Simulation summary

crystal  case  method  remark  result
amorphous oxide of In and Ga in the atomic ratio 1:2  Ga atom (neighbours O at 1.89, 1.90, 1.96 and 2.02 Å; H at 1.69 Å; nearest metal In at 3.09 Å; 1.69 Å from the defect) at interstitial H (charge -1; as H on metal; nearest metals Ga at 1.7 Å, In at 1.9 Å, Ga at 3.1 Å, Ga at 3.2 Å and In at 3.2 Å)  r²SCAN  such values missed their lab check; a learned potential made the glass; usually not the lowest form at this charge; includes a lasting rearrangement of the glass  quadrupole interaction constant C_Q of the ⁷¹Ga nucleus 10.2 MHz; asymmetry parameter η of the electric field gradient tensor 0.62
In-Ga-Zn oxide (amorphous, 2:3:1 metal atomic ratio)  Ga atom (bonded to 5 O; 3.43 Å from the defect) at an O vacancy holding two H (charge +2; as one H on metal and a hydroxyl; the missing O was bonded to 1 In, 2 Ga and 1 Zn; nearest metals Ga at 1.8 Å, Ga at 2.3 Å, In at 2.4 Å, Zn at 2.8 Å and Ga at 3.4 Å)  HSE06 on r²SCAN geometries  such values missed their lab check; a learned potential made the glass; the sign means little, as η is near 1  quadrupole interaction constant C_Q of the ⁷¹Ga nucleus 14.2 MHz
amorphous oxide of Ga and Zn in the atomic ratio 1:2  Ga atom (bonded to 4 O; 3.16 Å from the defect) at an O vacancy (charge +2; the missing O was bonded to 1 Ga and 3 Zn; nearest metals Zn at 2.5 Å, Zn at 2.7 Å, Zn at 2.8 Å, Zn at 2.9 Å and Ga at 3.0 Å)  LAK on r²SCAN geometries  such values missed their lab check; a learned potential made the glass; includes a lasting rearrangement of the glass  quadrupole interaction constant C_Q of the ⁷¹Ga nucleus -8.7 MHz
amorphous Ga2O3  Ga atom (bonded to 4 O; 3.89 Å from the defect) at interstitial H (charge -1; as a hydroxyl; nearest metals Ga at 2.4 Å, Ga at 2.6 Å, Ga at 2.8 Å, Ga at 2.8 Å and Ga at 2.9 Å)  HSE06 on r²SCAN geometries  such values missed their lab check; a learned potential made the glass; metals trap two of the electrons  quadrupole interaction constant C_Q of the ⁷¹Ga nucleus -21.3 MHz
amorphous oxide of Ga and Zn in the atomic ratio 2:1  Ga atom (bonded to 4 O; 3.99 Å from the defect) at an O vacancy holding two H (charge 0; as two H on metals; the missing O was bonded to 2 Ga and 2 Zn; nearest metals Zn at 1.7 Å, Ga at 2.0 Å, Ga at 2.2 Å, Zn at 2.4 Å and Zn at 3.5 Å)  LAK on r²SCAN geometries  such values missed their lab check; a learned potential made the glass  quadrupole interaction constant C_Q of the ⁷¹Ga nucleus -12.6 MHz
In-Ga-Zn oxide (amorphous, 3:2:1 metal atomic ratio)  Ga atom (bonded to 5 O; 3.21 Å from the defect) at an O vacancy holding one H (charge -1; as H on metal; the missing O was bonded to 2 In and 2 Ga; nearest metals Ga at 1.6 Å, Ga at 1.7 Å, In at 2.5 Å, In at 2.9 Å and In at 3.5 Å)  r²SCAN  such values missed their lab check; a learned potential made the glass; metals trap two of the electrons, and in HSE06 such forms are almost never as stable as charge +1; includes a lasting rearrangement of the glass  quadrupole interaction constant C_Q of the ⁷¹Ga nucleus 5.9 MHz; asymmetry parameter η of the electric field gradient tensor 0.71
amorphous InGaZnO4 of low density (4.75 g/cm³)  Ga atom (bonded to 4 O; 3.83 Å from the defect) at an O vacancy holding one H (charge +1; as H on metal; the missing O was bonded to 2 In and 1 Ga; nearest metals Ga at 1.7 Å, In at 2.2 Å, In at 2.3 Å, Ga at 3.0 Å and Zn at 3.1 Å)  r²SCAN  such values missed their lab check; a learned potential made the glass  quadrupole interaction constant C_Q of the ⁷¹Ga nucleus 13.6 MHz; asymmetry parameter η of the electric field gradient tensor 0.47
amorphous Ga-Zn oxide (Ga:Zn = 5:1)  Ga atom (bonded to 5 O; 2.95 Å from the defect) at interstitial H (charge -1; as H on metal; nearest metals Ga at 1.6 Å, Zn at 2.2 Å, Zn at 2.8 Å, Ga at 2.9 Å and Ga at 3.0 Å)  r²SCAN  such values missed their lab check; a learned potential made the glass; usually not the lowest form at this charge; the sign means little, as η is near 1  quadrupole interaction constant C_Q of the ⁷¹Ga nucleus -7.2 MHz; asymmetry parameter η of the electric field gradient tensor 0.93
amorphous oxide of In and Ga in the atomic ratio 1:1  Ga atom (neighbours O at 1.83, 1.86, 1.86 and 1.89 Å; nearest metal Ga at 3.16 Å; 3.61 Å from the defect) at interstitial H (charge +1; as a hydroxyl; nearest metals Ga at 2.5 Å, In at 2.7 Å, In at 2.7 Å, Ga at 2.8 Å and In at 3.1 Å)  HSE06 on r²SCAN geometries  such values missed their lab check; a learned potential made the glass  quadrupole interaction constant C_Q of the ⁷¹Ga nucleus -16.6 MHz; asymmetry parameter η of the electric field gradient tensor 0.62
amorphous In-Ga-Zn oxide (In:Ga:Zn = 1:3:6)  Ga atom (with a share of the trapped electrons; neighbours O at 1.85, 1.88 and 1.90 Å; nearest metal Zn at 2.38 Å; 2.46 Å from the defect) at an O vacancy holding one H (charge -1; as H on metal; the missing O was bonded to 2 Ga and 1 Zn; nearest metals Ga at 1.7 Å, Zn at 1.9 Å, Ga at 2.5 Å, Zn at 3.2 Å and Ga at 3.3 Å)  HSE06 on r²SCAN geometries  such values missed their lab check; a learned potential made the glass; it may ionize in a larger cell; metals trap two of the electrons, and in HSE06 such forms are almost never as stable as charge +1  quadrupole interaction constant C_Q of the ⁷¹Ga nucleus 12.3 MHz; asymmetry parameter η of the electric field gradient tensor 0.75
amorphous In-Ga-Zn oxide (In:Ga:Zn = 1:4:1)  Ga atom (bonded to 4 O; to 5 O without the defect; 2.18 Å from the defect) at an O vacancy with one H 2.5 Å away (charge +1; as H on metal; the missing O was bonded to 3 Ga; the metals nearest to the vacant site are Ga at 1.8 Å, Ga at 2.2 Å, Ga at 2.3 Å, Zn at 2.8 Å and Ga at 3.1 Å)  r²SCAN  such values missed their lab check; a learned potential made the glass  quadrupole interaction constant C_Q of the ⁷¹Ga nucleus 17.9 MHz; asymmetry parameter η of the electric field gradient tensor 0.48
In-Ga-Zn oxide (amorphous, 1:1:2 metal atomic ratio)  Ga atom (bonded to 4 O at 1.81 to 1.86 Å), defect-free, quenched sample 8  LAK on r²SCAN geometries  such values missed their lab check; a learned potential made the glass  quadrupole interaction constant C_Q of the ⁷¹Ga nucleus 9.6 MHz